Within DLPNO-CCSD(T)/CBS//B3LYP-D4 plus ωB97M-V/SMD solvation, aqueous Si-Br hydrolysis on post-halogen-etch Si (Si(SiH3)3-Br cluster) with H3O⁺ as the acid (no further explicit waters, etchant at 1 mol/L, direct path with no adduct) (remark: this method missed its lab check; the change with temperature is unreliable; with so few waters the barrier may be far off) is found to have a decadic logarithm of the Eyring–Polanyi rate per bond in s⁻¹ at 80 °C with etchant at 1 mol dm⁻³ of -19.8 and a decadic logarithm of the Eyring–Polanyi rate per bond in s⁻¹ at 160 °C with etchant at 1 mol dm⁻³ of -15.0.
Within PBE0-D3(BJ)/SMD//B3LYP-D4, Si-Si bond cleavage in SiH(OSiH3)2-SiH3 (a cluster model of the native oxide on silicon) by OH⁻ in aqueous solution (3 further explicit waters, etchant at 1 mol/L, associative path) (remark: this method missed its lab check) is found to have a decadic logarithm of the Eyring–Polanyi rate per bond in s⁻¹ at 25 °C with etchant at 1 mol dm⁻³ of 5.8.
the aqueous oxidation of the Si-Si bond of SiF-Si at a corner of a ten-atom cage cut from silicon and capped with H, as on a (111) face (a cluster model of silicon) by H2O2 with F⁻ (3 further explicit waters, etchant at 1 mol/L, its parts already together, multistep oxidation) was studied in PBE0-D3(BJ)/SMD//B3LYP-D4 (remark: this method missed its lab check; the change with temperature is unreliable), where its log10 of the Eyring rate constant per bond (s⁻¹) at 80 °C and 1 M preassociated etchant equals 1.1.
H2O2/F⁻ oxidation of the Si-Si bond in the silicon cluster model Si(SiH3)2F-SiH3, in water (3 further explicit waters, etchant at 1 mol/L, its parts already together, multistep oxidation) was studied in PBE0-D3(BJ)/SMD//B3LYP-D4 (remark: this method missed its lab check; the change with temperature is unreliable), where its log10 of the Eyring rate constant per bond (s⁻¹) at 80 °C and 1 M preassociated etchant equals 6.2.
water-induced Ge–Si bond scission in aqueous GeH2F-SiH3 (a molecular model of SiGe) (3 further explicit waters, in pure water, direct path with no adduct) was studied in PBE0-D3(BJ)/SMD//B3LYP-D4 (remark: this method missed its lab check; the change with temperature is unreliable; ωB97M-V's barriers for Ge and SiGe are far above those from measured etch rates), where its log10 of the per-bond transition state theory rate in s⁻¹ at 80 °C in pure H2O equals -11.5 and its log10 of the per-bond transition state theory rate in s⁻¹ at 160 °C in pure H2O equals -8.4.
Within LC-ωPBE-D3(BJ)/SMD//B3LYP-D4, the breaking of the Ti-O bond by HCl(aq) in titanium silicate modeled as the cluster Ti(OSiH3)2(OH)-OSiH3 (3 further explicit waters, etchant at 1 mol/L, its parts already together, a path on which the metal first binds the new group) (remark: this method missed its lab check; the change with temperature is unreliable; the metal has fewer neighbors than in many solids, so may react far more easily than its film; the metal may hold too few waters; ωB97M-V's barriers on metals are below measured ones; forms with a further bridge, which can be much lower, were left out) is found to have a log10 of the Eyring rate constant per bond (s⁻¹) at 80 °C and 1 M preassociated etchant of 5.2.
aqueous-phase Si–O bond scission in the SiO2 cluster model SiF3-OSiH3 by CH3COOH (3 further explicit waters, etchant at 1 mol/L, associative path) was studied in r2SCAN-D4/SMD//B3LYP-D4 (remark: this method missed its lab check; the change with temperature is unreliable), where its decadic logarithm of the Eyring–Polanyi rate per bond in s⁻¹ at 80 °C with etchant at 1 mol dm⁻³ equals 4.3.
the aqueous cleavage of the Si-Sb bond of Si(OH)3-SbH2 (a cluster model of antimony-doped silicon) by F⁻ (3 further explicit waters, etchant at 1 mol/L, associative path) was studied in LC-ωPBE-D3(BJ)/SMD//B3LYP-D4 (remark: this method missed its lab check; the change with temperature is unreliable), where its decadic logarithm of the Eyring–Polanyi rate per bond in s⁻¹ at 80 °C with etchant at 1 mol dm⁻³ equals 4.3.
Ge-Si bond oxidation by H2O2 + HF in water (SiGe, cluster model GeH(SiH3)(OH)-SiH3) (3 further explicit waters, etchant at 1 mol/L, its parts already together, multistep oxidation) was studied in PBE0-D3(BJ)/SMD//B3LYP-D4 (remark: this method missed its lab check; the change with temperature is unreliable; ωB97M-V's barriers for Ge and SiGe are far above those from measured etch rates), where its log10 of the Eyring rate constant per bond (s⁻¹) at 80 °C and 1 M preassociated etchant equals 0.1.
Within DLPNO-CCSD(T)/CBS//B3LYP-D4 plus ωB97M-V/SMD solvation, the aqueous oxidation of the Ge-Si bond of GeH2F-SiH3 (a cluster model of SiGe) by HO2⁻ (3 further explicit waters, etchant at 1 mol/L, multistep oxidation) (remark: this method missed its lab check; the change with temperature is unreliable; counts from a minimum that may not be reached; ωB97M-V's barriers for Ge and SiGe are far above those from measured etch rates) is found to have a decadic logarithm of the Eyring–Polanyi rate per bond in s⁻¹ at 80 °C with etchant at 1 mol dm⁻³ of 7.9.
Within r2SCAN-D4/SMD//B3LYP-D4, the Ge(OH)3-SiH3 + ClO⁻ reaction in aqueous solution (Ge–Si bond oxidation, SiGe cluster model) (3 further explicit waters, etchant at 1 mol/L, multistep oxidation) (remark: this method missed its lab check; the change with temperature is unreliable; only the oxidant's O transfer was searched, and its Cl transfer may be much faster; ωB97M-V's barriers for Ge and SiGe are far above those from measured etch rates) is found to have a decadic logarithm of the Eyring–Polanyi rate per bond in s⁻¹ at 80 °C with etchant at 1 mol dm⁻³ of 6.9.
Within ωB97M-V/C-PCM//B3LYP-D4, Ge–O bond cleavage in Ge(OH)3-OGe(OH)3 (a cluster model of GeO2) by HF in aqueous solution (2 further explicit waters, etchant at 1 mol/L, associative path) (remark: this method missed its lab check; the change with temperature is unreliable) is found to have a decadic logarithm of the Eyring–Polanyi rate per bond in s⁻¹ at 80 °C with etchant at 1 mol dm⁻³ of 4.0.
Within LC-ωPBE-D3(BJ)/SMD//B3LYP-D4, the aqueous cleavage of the Ge-Si bond of Ge(OH)-Si at a corner of a ten-atom cage cut from silicon and capped with H, as on a (111) face, with Si elsewhere (a cluster model of SiGe) by HF (3 further explicit waters, etchant at 1 mol/L, direct path with no adduct) (remark: this method missed its lab check; the change with temperature is unreliable; ωB97M-V's barriers for Ge and SiGe are far above those from measured etch rates) is found to have a decadic logarithm of the Eyring–Polanyi rate per bond in s⁻¹ at 80 °C with etchant at 1 mol dm⁻³ of -14.0.
Within LC-ωPBE-D3(BJ)/SMD//B3LYP-D4, aqueous-phase scission of the titanium–oxygen bond in TiF3-OTi(OH)3 (a molecular model for TiO2) by the F⁻ ion (3 further explicit waters, etchant at 1 mol/L, a path on which the metal first binds the new group) (remark: this method missed its lab check; the metal has fewer neighbors than in many solids, so may react far more easily than its film; the metal may hold too few waters; ωB97M-V's barriers on metals are below measured ones; forms with a further bridge, which can be much lower, were left out) is found to have a decadic logarithm of the Eyring–Polanyi rate per bond in s⁻¹ at 25 °C with etchant at 1 mol dm⁻³ of 4.4.
Within LC-ωPBE-D3(BJ)/SMD//B3LYP-D4, the aqueous cleavage of the Al-O bond of AlF2(H2O)-OAl(OH)2(H2O) (a cluster model of Al2O3) by acid hydrolysis with H3O⁺ (3 further explicit waters, etchant at 1 mol/L, hydrolysis) (remark: this method missed its lab check; the change with temperature is unreliable; the metal has fewer neighbors than in many solids, so may react far more easily than its film; the metal may hold too few waters; ωB97M-V's barriers on metals are below measured ones; forms with a further bridge, which can be much lower, were left out) is found to have a decadic logarithm of the Eyring–Polanyi rate per bond in s⁻¹ at 80 °C with etchant at 1 mol dm⁻³ of 7.2 and a decadic logarithm of the Eyring–Polanyi rate per bond in s⁻¹ at 160 °C with etchant at 1 mol dm⁻³ of 8.3.
Within r2SCAN-D4/SMD//B3LYP-D4, the aqueous-phase H2O2 oxidation of the Si(SiH3)F2-SiH3 cluster model of Si at its Si-Si bond (2 further explicit waters, etchant at 1 mol/L, multistep oxidation) (remark: this method missed its lab check; the change with temperature is unreliable) is found to have a decadic logarithm of the Eyring–Polanyi rate per bond in s⁻¹ at 80 °C with etchant at 1 mol dm⁻³ of 5.3.
Within PBE0-D3(BJ)/SMD//B3LYP-D4, the cleavage of the Zn–O bond of the Zn(OH)(H2O)2–OZn(OH)(H2O)2 cluster by H2SO4 in aqueous solution (model of In, Ga, Zn or Sn oxide, e.g. IGZO or ITO) (3 further explicit waters, etchant at 1 mol/L, its parts already together, a path on which the metal first binds the new group) (remark: this method missed its lab check; the change with temperature is unreliable; the metal has fewer neighbors than in many solids, so may react far more easily than its film; the metal may hold too few waters; ωB97M-V's barriers on metals are below measured ones; forms with a further bridge, which can be much lower, were left out) is found to have a log10 of the Eyring rate constant per bond (s⁻¹) at 80 °C and 1 M preassociated etchant of 8.7.
Within PBE0-D3(BJ)/SMD//B3LYP-D4, Y–O bond cleavage in YCl2(H2O)-OY(OH)2(H2O) (a cluster model of Y2O3) by HCl in aqueous solution (3 further explicit waters, etchant at 1 mol/L, its parts already together, a path on which the metal first binds the new group) (remark: this method missed its lab check; the change with temperature is unreliable; the metal has fewer neighbors than in many solids, so may react far more easily than its film; the metal may hold too few waters; ωB97M-V's barriers on metals are below measured ones; forms with a further bridge, which can be much lower, were left out) is found to have a log10 of the Eyring rate constant per bond (s⁻¹) at 80 °C and 1 M preassociated etchant of 6.0.
Within ωB97M-V/C-PCM//B3LYP-D4, oxidation in aqueous solution of the Si-Si bond in SiHF-Si on an edge of a ten-silicon-atom cage capped with H, mimicking a (100) face, by H2O2 together with NH3 (3 further explicit waters, etchant at 1 mol/L, its parts already together, multistep oxidation) (remark: this method missed its lab check; the change with temperature is unreliable) is found to have a log10 of the Eyring rate constant per bond (s⁻¹) at 80 °C and 1 M preassociated etchant of 6.8.
Within PBE0-D3(BJ)/SMD//B3LYP-D4, aqueous-phase oxidation of the Ge-Ge bond of Ge(OH)3-GeH3 (Ge cluster model) by H2O2 + HCl (3 further explicit waters, etchant at 1 mol/L, its parts already together, multistep oxidation) (remark: this method missed its lab check; the change with temperature is unreliable; a lower path may exist; ωB97M-V's barriers for Ge and SiGe are far above those from measured etch rates) is found to have a log10 of the Eyring rate constant per bond (s⁻¹) at 80 °C and 1 M preassociated etchant of -5.2.
the aqueous cleavage of the Si-Ge bond of Si(GeH3)(OH)2-GeH3 (a cluster model of SiGe) by F⁻ (6 further explicit waters, etchant at 1 mol/L, associative path) was studied in r2SCAN-D4/SMD//B3LYP-D4 (remark: this method missed its lab check; the change with temperature is unreliable; ωB97M-V's barriers for Ge and SiGe are far above those from measured etch rates), where its decadic logarithm of the Eyring–Polanyi rate per bond in s⁻¹ at 80 °C with etchant at 1 mol dm⁻³ equals 7.3.
the aqueous cleavage of the Si-N bond of Si(OPO(OH)2)(OH)2-NHSiH3 (a cluster model of nitride in phosphoric acid) by HF with H3PO4 (3 further explicit waters, etchant at 1 mol/L, its parts already together, associative path) was studied in PBE0-D3(BJ)/SMD//B3LYP-D4 (remark: this method missed its lab check; the change with temperature is unreliable; ωB97M-V's Si-N barriers are far below those from measured etch rates), where its log10 of the Eyring rate constant per bond (s⁻¹) at 80 °C and 1 M preassociated etchant equals 4.4 and its log10 of the Eyring rate constant per bond (s⁻¹) at 160 °C and 1 M preassociated etchant equals 6.0.
Within ωB97M-V/C-PCM//B3LYP-D4, the HF-mediated cleavage, with HCl, of the Si–N bond in the SiO_xN_y cluster Si(OSiH3)(NH2)2–NHSiH3 in aqueous solution (3 further explicit waters, etchant at 1 mol/L, its parts already together, associative path) (remark: this method missed its lab check; the change with temperature is unreliable; probably overstates the barrier, as another protonated group would leave first; ωB97M-V's Si-N barriers are far below those from measured etch rates) is found to have a log10 of the Eyring rate constant per bond (s⁻¹) at 80 °C and 1 M preassociated etchant of 7.2.
Within PBE0-D3(BJ)/SMD//B3LYP-D4, the Si(GeH3)2F-GeH3 + HO2⁻ reaction in aqueous solution (Si–Ge bond oxidation, SiGe cluster model) (3 further explicit waters, etchant at 1 mol/L, multistep oxidation) (remark: this method missed its lab check; the change with temperature is unreliable; another of the molecules may react from a side branch more easily; ωB97M-V's barriers for Ge and SiGe are far above those from measured etch rates) is found to have a decadic logarithm of the Eyring–Polanyi rate per bond in s⁻¹ at 80 °C with etchant at 1 mol dm⁻³ of 7.5.